DFT results

Within DFT (r2SCAN), monoclinic Ba3Ag4Ge2 (C2/m) is found to have a formation enthalpy of -0.39 eV atom⁻¹.
monoclinic Li3Sm2DyTe6 (C2/m) was studied in r²SCAN+rVV10, where its electron band mass equals 0.39 m_0.
Ba2ZnSi2 (C2/m) was studied in DFT (r2SCAN), where its electronic DOS at the Fermi energy equals 0.53 per eV per atom.
Within DFT (r2SCAN), orthorhombic KIrTeO6 (Imma) is found to have a number of 5p electrons per tellurium atom in filled states of 1.3, a VBM-referenced center of mass of the occupied Te 5p partial DOS of -6.73 eV, a number of 2p electrons per oxygen atom in filled states of 4.9 and a VBM-referenced center of mass of the occupied O 2p partial DOS of -3.69 eV.
ScZr2In (Cmcm) was studied in DFT (r2SCAN), where its magnetization M equals 0.00 μ_B/atom.
Within DFT (r2SCAN), cubic ScNi (Pm-3m) is found to have an imaginary part of the interband dielectric function at 0.5 eV of 4.5, an imaginary part of the interband dielectric function at 0.75 eV of 15, an imaginary part of the interband dielectric function at 1 eV of 14, an imaginary part of the interband dielectric function at 1.25 eV of 7.9, an imaginary part of the interband dielectric function at 1.5 eV of 6.8 and an imaginary part of the interband dielectric function at 2 eV of 6.0.
Within r²SCAN+rVV10, K2Sc2UTe6 (C2/m) is found to have a number of 5s electrons per tellurium atom in filled states of 1.7, a VBM-referenced center of mass of the occupied Te 5s partial DOS of -10.53 eV, a number of 5p electrons per tellurium atom in filled states of 4.7 and a VBM-referenced center of mass of the occupied Te 5p partial DOS of -2.12 eV.
Within r²SCAN + SOC, TlGe3TaO9 (P-6c2) is found to have a SOC-induced valence-band spin splitting of 19 meV, an energy separation of the spin-split conduction bands of 10 meV and a CB spin-splitting coefficient α of 0.13 eV Å.
tetragonal La2TlGe2 (P4/mbm) was studied in DFT (r2SCAN), where its average interband dielectric loss factor ε″ over the 800–2500 nm band equals 27.
Within DFT (r2SCAN), ZrPdCuSi2 (I-4m2) is found to have an average Bader volume per Zr atom of 14.5 Å^3, an average Bader volume per Pd atom of 17.9 Å^3, an average Bader volume per Cu atom of 12.2 Å^3 and an average Bader volume per Si atom of 15.2 Å^3.
trigonal RbYZnBr6 (P312) was studied in r²SCAN+rVV10, where its number of 4p electrons per rubidium atom in filled states equals 6.0, its VBM-referenced center of mass of the occupied Rb 4p partial DOS equals -8.90 eV, its number of 4d electrons per yttrium atom in filled states equals 1.6, its number of 3d electrons per zinc atom in filled states equals 10, its VBM-referenced center of mass of the occupied Zn 3d partial DOS equals -5.21 eV and its number of 4p electrons per bromine atom in filled states equals 5.5.
monoclinic Cd(BF4)F (C2/c) was studied in r²SCAN + SOC, where its electronic band gap at the r2SCAN+SOC level equals 5.26 eV.
Within r²SCAN shifted to the HSE06 gap, monoclinic OsO(PO4) (C2/c) is found to have a refractive index in the long-wavelength limit of 2.65, a high-frequency dielectric constant of 7.02, a refractive index at 589 nm of 3.77, an optical birefringence (λ → ∞) of 1.343, a double refraction for 589 nm light of 3.089 and an E_onset (direct absorption, α = 1/μm) of 1.98 eV.
monoclinic TlCaVBr6 (C2/c) was studied in r²SCAN+U+rVV10, where its V spin moment magnitude (with SOC) equals 1.86 μ_B and its spin contribution to the total magnetic moment with SOC equals 2.00 μB per formula unit.
Within DFT (r2SCAN), orthorhombic Sr2AgIn5 (Cmcm) is found to have a CIELAB lightness of 82, a redness (a*) of 0.00, a b* of -1 and a C* of 1.
Within DFT (r2SCAN), Ti4AsN3 (P63/mmc) is found to have an abs. cross section per particle volume (small sphere in water, 400–700 nm) of 23 μm²/μm³ and an abs. cross section per particle volume (small sphere in water, 700–1350 nm) of 3.2 μm²/μm³.
Within DFT (r2SCAN), tetragonal Y5Pd4In (P4/mmm) is found to have a formation enthalpy of -0.83 eV atom⁻¹.
YMgAu2 (P4/mmm) was studied in DFT (r2SCAN), where its formation enthalpy equals -0.76 eV atom⁻¹.
Within r²SCAN+U, rhombohedral MgMn(CO3)2 (R-3) is found to have an electron effective mass in the ab plane of 1.4 m_0 and an electron effective mass me* along the c direction of 4.1 m_0.
Within r²SCAN+rVV10, trigonal Y2S (P-3m1) is found to have a width of the energy range where the principal components of Re ε differ in sign of 0.00 eV and an average interband dielectric loss factor ε″ over the 800–2500 nm band of 32.
Within DFT (r2SCAN), monoclinic La2PdCu2 (C2/m) is found to have a number of 3d electrons per copper atom in filled states of 9.7 and a barycentre of the filled part of the Cu 3d band referenced to the Fermi energy of -3.09 eV.
Within DFT (r2SCAN), orthorhombic TiFeNiRh (Pmmm) is found to have a magnetization M of 0.69 μ_B/atom.
Within DFT (r2SCAN), monoclinic Hg2Mo5O16 (P2/c) is found to have an electron DOS mass mde of 5.3 m_0, an effective density of states at the conduction band edge at room temperature of 3.1e+20 per cm³, an energy difference between the first and second conduction bands of 0.00 eV, a valence-band hole effective mass of 3.5 m_0, a hole DOS effective mass of 3.1 m_0 and an effective density of states for holes at room temperature of 1.4e+20 per cm³.
Within r²SCAN+rVV10, triclinic CsBiCl14 (P1) is found to have a Pugh's ratio B/G of 3.40, a speed of longitudinal sound waves of 2.11 km/s, a transverse wave speed cT of 0.97 km/s, an average sound speed v_avg of 1.09 km/s, a ΘD of 101 K and a minimum lattice contribution to the thermal conductivity of 0.22 W/m-K.
MgPd4Sn (C2/m) was studied in DFT (r2SCAN), where its imaginary part of the interband dielectric function at 3 eV equals 8.4 and its imaginary part of the interband dielectric function at 5 eV equals 5.3.
Within DFT (r2SCAN), sorensenite (Na4Be2SnSi6O18·2H2O) is found to have an electron effective mass m* along a direction tilted 16° from the reciprocal axis a* of 0.67 m_0 and an effective mass of electrons in the plane perpendicular to that direction of 0.58 m_0.
monoclinic LaY4As5 (C2/m) was studied in r²SCAN+rVV10, where its real part ε1 of the complex permittivity for 633 nm light equals 8.2 and its optical dielectric constant (imaginary part, 633 nm) equals 10.
Within DFT (r2SCAN), Hf2Ti3TaN6 (C2/m) is found to have a number of 2p electrons per nitrogen atom in filled states of 4.2 and a barycentre of the filled part of the N 2p band referenced to the Fermi energy of -5.86 eV.
hexagonal Y3Ti3Rh9Si2 (P-62m) was studied in DFT (r2SCAN), where its number of 3p electrons per silicon atom in filled states equals 2.7 and its barycentre of the filled part of the Si 3p band referenced to the Fermi energy equals -4.57 eV.
Within DFT (r2SCAN), trigonal Y2NiPt3Al2 (P3m1) is found to have a CIELAB lightness of 77, a redness (a*) of 3, a b* of 7 and a C* of 8.
Within r²SCAN+rVV10, Ag2Al2TeSe3 (C2) is found to have a volume per atom of 25.7 Å³ per atom.
PbFCl-type lead fluoroiodide was studied in r²SCAN+rVV10, where its ⟨q_Bader⟩(Pb) equals 1.36 e, its ⟨q_Bader⟩(I) equals -0.56 e and its ⟨q_Bader⟩(F) equals -0.81 e.